Calculated properties

Crystal & Space group & Theory & Result \\
\hline
cesium hexafluoroiodate(V) (CsIF6) & R-3, no. 148 & PET-MAD-S 1.6 (machine-learned potential) & volume per atom 18.8 Å3/atom \\
MgNa2SnS4 & P-42m & HSE06 & theoretical direct gap Eg,dir 2.825 eV \\